Simulation summary

Crystal & Space group & Case & Method & Work function [eV] \\
\hline
Ho5ZnIn4 & P4/mmm & (110) surface & r2SCAN & 3.63 \\